Relaxed structures from a DFT study of the aqueous cleavage of the Si-N bond of Si(OSiH3)3-NHSiH3 (a cluster model of silicon oxynitride) by HF with H3PO4; 3 further explicit waters, its parts already together

They can include metastable forms and fragments. Learned potentials proposed many of the starting structures.

The reactants' complex (1 F, 23 H, 1 N, 10 O, 1 P and 5 Si atoms, singlet), relaxed in B3LYP-D4 in a continuum of water:
41
pbc="F F F"
Si -3.228 0.691 0.55
O -1.625 0.447 0.867
Si -0.123 0.825 1.267
O 0.735 -0.483 1.571
Si 1.871 -1.509 2.183
O -0.044 1.931 2.425
Si -0.384 2.635 3.882
N 0.607 1.619 -0.169
Si 0.185 3.353 -0.538
F -2.039 -1.063 -2.078
O 1.215 -2.216 -3.465
P 1.365 -1.41 -2.107
O 0.216 -0.384 -2.021
O 1.186 -2.457 -0.933
O 2.735 -0.824 -2.053
O 3.312 1.211 -0.372
O -1.267 -3.054 -3.831
O -1.285 -2.829 -0.115
H -3.369 1.424 -0.726
H -3.888 -0.629 0.477
H -3.809 1.49 1.654
H 1.336 -2.885 2.137
H 3.113 -1.399 1.39
H 2.139 -1.12 3.588
H -1.831 2.493 4.164
H -0.014 4.064 3.783
H 0.411 1.966 4.936
H 0.387 0.99 -0.988
H -1.264 3.495 -0.297
H 0.987 4.18 0.381
H 0.542 3.569 -1.952
H -1.426 -3.93 -3.446
H 0.291 -2.586 -3.629
H -1.402 -2.434 0.763
H 0.242 -2.609 -0.607
H 3.178 0.427 -0.967
H 3.758 0.862 0.415
H -1.729 -2.426 -3.236
H -0.994 -0.73 -2.056
H 1.668 1.532 -0.119
H -1.757 -2.227 -0.728

The products' complex (1 F, 23 H, 1 N, 10 O, 1 P and 5 Si atoms, singlet), relaxed in B3LYP-D4 in a continuum of water:
41
pbc="F F F"
Si 0.073 2.321 2.837
O -0.597 1.002 2.101
Si -1.335 -0.424 2.201
O -2.482 -0.592 1.094
Si -3.374 0.001 -0.163
O -0.286 -1.633 2.208
Si 0.366 -3.138 2.286
N -0.131 2.227 -1.093
Si 1.523 2.974 -1.187
F -2.08 -0.462 3.631
O 1.382 -1.878 -2.426
P -0.044 -1.354 -1.952
O 0.108 -0.447 -0.754
O -0.762 -0.825 -3.154
O -0.854 -2.677 -1.503
O 2.364 -0.245 0.701
O 3.043 -2.567 -0.496
O -1.313 1.766 -3.57
H 1.506 2.059 3.099
H -0.073 3.465 1.909
H -0.637 2.597 4.108
H -3.303 -0.947 -1.292
H -4.777 0.132 0.294
H -2.859 1.328 -0.566
H -0.379 -3.954 3.272
H 1.785 -3.016 2.683
H 0.273 -3.774 0.95
H -0.624 2.229 -2.026
H 1.335 4.359 -1.657
H 2.265 2.143 -2.152
H 2.096 2.917 0.169
H -0.499 -3.104 -0.704
H 2.015 -2.161 -1.694
H -0.761 2.68 -0.421
H 2.145 -0.252 1.644
H -2.276 1.872 -3.569
H 1.494 -0.296 0.227
H 2.939 -1.749 0.057
H 3.965 -2.566 -0.793
H -1.156 0.791 -3.447
H -0.073 1.195 -0.85

An intermediate (1 F, 23 H, 1 N, 10 O, 1 P and 5 Si atoms, singlet), relaxed in B3LYP-D4 in a continuum of water:
41
pbc="F F F"
Si 1.248 -0.886 2.905
O 0.567 -0.661 1.397
Si -0.917 -0.019 0.953
O -1.11 0.956 -0.347
Si -1.371 2.506 -0.823
O -2.239 -0.53 1.788
Si -3.211 0.021 3.003
N -1.138 -1.538 -0.27
Si -2.835 -1.892 -0.769
F -0.654 1.33 2.015
O 1.607 1.073 -1.671
P 2.913 0.386 -1.132
O 3.446 1.375 -0.044
O 2.465 -0.966 -0.444
O 3.942 0.075 -2.154
O 2.535 -1.618 -3.952
O 1.804 2.624 1.525
O 0.189 -0.766 -2.847
H 2.182 -2.026 2.777
H 0.178 -1.196 3.879
H 1.988 0.323 3.327
H -0.314 3.418 -0.327
H -1.38 2.521 -2.303
H -2.686 2.968 -0.317
H -4.324 -0.946 3.134
H -2.463 0.092 4.28
H -3.751 1.359 2.668
H -0.565 -1.357 -1.113
H -2.771 -2.599 -2.068
H -3.437 -2.761 0.259
H -3.56 -0.617 -0.916
H 2.781 -2.539 -3.777
H 0.977 0.435 -2.147
H 2.758 1.819 0.567
H -0.729 -2.374 0.165
H 1.715 -0.884 0.205
H 3.137 -1.083 -3.387
H 0.948 2.198 1.735
H 1.564 3.453 1.082
H -0.439 -0.487 -3.532
H 0.951 -1.186 -3.325
